Simulation summary

Compound & Space group & Case & Functional & Result \\
\hline
Cs4PtAu3 & No. 164 & - & r2SCAN+rVV10 & least plasma energy over polarisations 1.32 eV; share of sunlight that a flat surface absorbs 67 %; plasmonic quality −ε1/ε2 at 1064 nm 1.34; reflectance at 1064 nm 40 %; transmittance of daylight through a film 10 nm thick 71 %; contrast of the reflectance between polarisations at 1064 nm 75 points \\
BaGaN & No. 129 & - & r2SCAN+rVV10 & least plasma energy over polarisations 1.33 eV; share of sunlight that a flat surface absorbs 64 %; plasmonic quality −ε1/ε2 at 633 nm 0.00; reflectance at 633 nm 27 % \\
PtAuAl4 & No. 166 & - & r2SCAN & least plasma energy over polarisations 7.61 eV; share of sunlight that a flat surface absorbs 21 %; plasmonic quality −ε1/ε2 at 633 nm 3.80; reflectance at 633 nm 88 %; transmittance of daylight through a film 10 nm thick 64 % \\
Li5Mg2In2Al & No. 166 & wavelength: 300, thickness: 10 & PBEsol & least plasma energy over polarisations 5.06 eV; ratio of the second-greatest to the greatest of the three principal plasma energies 1; reflectance at 300 nm 67 %; plasmonic quality −ε1/ε2 at 300 nm 1.48; lightness L* 91; redness a* -3 \\